1. β-FeSi₂, substitutional titanium on the iron site (TiFe) (site 2 of 2), substituted fraction x = 1/8: vdW-DF2 energy of substitution 1.77 eV
2. Cd₈Sr₄Ca₃Ba (R3m, No. 160): DFT (PBEsol) elastic constant C44 10.70 GPa, highest zone-center phonon frequency of the computed cell 158.7 cm^-1, Poisson's ratio from the Hill-averaged bulk and shear moduli 0.281, isotropic aggregate V_P 2.679 km s⁻¹, transverse sound velocity v_t of the polycrystalline aggregate 1.480 km s⁻¹, elastic Debye temperature θ_D 150.8 K
3. Al₃InB₄As₈ (Cm, No. 8), neutral aluminum-on-arsenic antisite (AlAs) (site 1 of 8), supercell of 48 atoms: r2SCAN meta-GGA mean density of states in a window of roughly ±0.4 eV centred on E_F 0.077 states/eV per atom
4. PbSr₅Te₆ (P3̄1m, No. 162): r2SCAN meta-GGA ρ_calc 5.163 g/cm³, mean nearest-neighbour distance 3.352 Å, a-axis lattice constant 8.064 Å, unit-cell parameter c 8.056 Å, mean Sr–neighbor distance (6 nearest neighbors) 3.362 Å, mean Pb–neighbor distance (6 nearest neighbors) 3.344 Å
5. Tl₅Br₄I (C2/m, No. 12): PET-OMat-S (machine-learned potential) bulk modulus B_0 16 GPa
6. RuTiO₄ (P2₁/c, No. 14): TM (remark: doubtful: it includes the strain energy of another functional's geometry) E_f -2.04 eV per atom
7. CaRuFeSi2 (I-4m2), neutral Ru vacancy, 25-atom cell: HISS electron spin polarization in an energy window around E_F 18.81 %, total spin moment per cell 13.05 μ_B, maximum spin magnetic moment on a single atom 2.859 μ_B
8. MgSiPAs (Cc), (010) surface, 16.5 Å film: HSE06 hybrid DFT calculated E_gap 1.67 eV
9. Cu₃Co₂Zr₃(101̄0) (P6̄2m, No. 189), 11.3 Å thin film: MACE-MPA-0 (machine-learned potential) surface energy γ 2.08 J/m2
10. VLaO₄(0 0 1) (I4₁/a, No. 88), 8.9 Å thin film: HSE06 hybrid DFT calculated direct gap E_g,dir 4.571 eV
11. PtCo₄Fe(101̄0) (P6/mmm, No. 191), 3.5 Å thin film: PBEsol+SOC surface energy γ 2.53 J/m2
12. Mn₂TaGe (P4/mmm, No. 123): DFT (PBEsol) mean density of states in a window of roughly ±0.4 eV centred on E_F 0.815 states/eV per atom, maximum spin magnetic moment on a single atom 0.551 μ_B
13. AlGaBaTe₄(1 0 0) (P4/nbm, No. 125), 4.2 Å thin film: r2SCAN meta-GGA calculated E_gap 2.15 eV
14. Zn₃PBrI₂ (Pm, No. 6), substitutional selenium on the phosphorus site (SeP), substituted fraction x = 1/4: r2SCAN meta-GGA energy of substitution 0.81 eV
15. InTa₄(0 0 1) (I4/m, No. 87), 6.9 Å thin film: DFT (PBEsol) work function Φ 3.81 eV
16. Cs3Ag3P2 (R-3m), neutral H interstitial, 32-atom cell: HSE06 hybrid DFT calculated max. energy gap near E_F 1.959 eV, calculated E_gap (HOMO-LUMO) 0.000 eV
17. Co₃RbO₆, slab model of the (010) surface, about 13 Å thick, orientation given in the ordered crystal's axes, with iridium in place of the outermost cobalt: DFT (PBEsol) maximum spin magnetic moment on a single atom 0.544 μ_B
18. Pt₄La₂Mg₃Ca (C222, No. 21): r2SCAN meta-GGA mean density of states in a window of roughly ±0.4 eV centred on E_F 0.503 states/eV per atom, enthalpy of mixing ΔH_mix from the I4/mmm end members Mg₂LaPt₂ and Ca₂LaPt₂ 11.48 meV per atom
19. NbAl5 (C2/c), W substituting for Nb, 1 in 6: r2SCAN meta-GGA (remark: doubtful: the average over energy may be far from the value at the Fermi level itself, and can even change the other way) mean density of states in a window of roughly ±0.4 eV centred on E_F 0.239 states/eV per atom
20. CaC₆ (P6₃/mmc, No. 194), neutral interstitial calcium (Caᵢ), supercell of 42 atoms: r2SCAN meta-GGA (remark: doubtful: the cell, or its vacuum, may be too small for this result) mean density of states in a window of roughly ±0.4 eV centred on E_F 0.168 states/eV per atom
21. Ir₅WTi₆ (Cmmm, No. 65): PET-OMat-S (machine-learned potential) min. optical phonon freq. at Γ (imag. as negative) 83.39 cm^-1
22. Sn₂RhIrMg₄ (P6̄m2, No. 187), substitutional nickel on the rhodium site (NiRh), substituted fraction x = 1/4: BLYP mean density of states in a window of roughly ±0.4 eV centred on E_F 0.332 states/eV per atom
23. VZrGe (I4/mmm, No. 139), substitutional hafnium on the vanadium site (Hf_V), substituted fraction x = 1/10: MACE-MPA-0 (machine-learned potential) energy of substitution -0.07 eV
24. SnCuPt₄(1 0 0) (C2/m, No. 12), 8.8 Å thin film: HSE12s calculated E_gap 0.00 eV
25. Al₄CoRh₂ (P4/mmm, No. 123), substitutional silver on the rhodium site (AgRh) (site 1 of 2), substituted fraction x = 1/8: HSE06 hybrid DFT energy of substitution 3.30 eV
26. MnAgSe₂(112̄0) (R3m, No. 160), 3.7 Å thin film: HSE06 hybrid DFT (remark: not the ground state; doubtful: it includes the strain energy of another functional's geometry) surface energy γ 0.18 J/m2
27. Ga₃ZnCo₄(1 1 0) (P4/mmm, No. 123), 6.0 Å thin film: HSE06 hybrid DFT (remark: doubtful: it includes the strain energy of another functional's geometry) surface energy γ 0.47 J/m2
28. NbCu2, (110) film, about 10 Å thick ({100} on the underlying cubic axes): HSE06 hybrid DFT work function Φ 4.12 eV
29. NbTaI₆Br₂ (C2, No. 5): r2SCAN+rVV10 (remark: doubtful) hole effective mass m_h* harmonically averaged over directions 0.727 mₑ
30. RuPd2NiGe2 (P42/nmc): HSE06 hybrid DFT (remark: doubtful: it includes the strain energy of another functional's geometry) E_f -0.43 eV per atom
31. Pb4SnSeTe4 (R-3m), Ge substituting for Sn, 1 in 4: SevenNet-l3i5 (machine-learned potential) energy of substitution 0.55 eV
32. AlV₃Nb₂ (R3̄m, No. 166), substitutional tungsten on the vanadium site (W_V), substituted fraction x = 1/12: HSE06 hybrid DFT mean density of states in a window of roughly ±0.4 eV centred on E_F 0.740 states/eV per atom